Computed values

The (110) facet of NiVSi in F-43m (9.6 Å thick layer) was studied in optB86b-vdW (remark: doubtful), where its D(E) averaged from about 0.2 eV below to about 0.2 eV above E$_F$ equals 0.745 states/eV per atom.
The (111) facet of wolfram (W) (14.6 Å thick layer) was studied in r2SCAN+rVV10, where its D(E) averaged from about 0.2 eV below to about 0.2 eV above E$_F$ equals 0.392 states/eV per atom.
The (100) surface of MoP2 in Cmc21 (9.4 Å film) was studied in DFT (PBEsol), where its D(E) averaged from about 0.2 eV below to about 0.2 eV above E$_F$ equals 0.582 states/eV per atom.
The (10-11) surface of Pt2Cu3 in R-3m (4.6 Å film) was studied in DFT (PBEsol), where its D(E) averaged from about 0.2 eV below to about 0.2 eV above E$_F$ equals 0.896 states/eV per atom.